At the r2SCAN with HSE06 band edges level, a Cu self-interstitial in 2H delafossite InCuO<sub>2</sub> shows a (+1/0) defect level above the top of the valence band of 1.58 eV and a (+1/0) defect level below the bottom of the conduction band of 0.10 eV.
According to r2SCAN+rVV10, a configurationally random alloy of W(S<sub>1−x</sub>Te<sub>x</sub>)<sub>2</sub> (x = 0.0605) [R3m] has a volume per atom of 18.7 A^3/atom.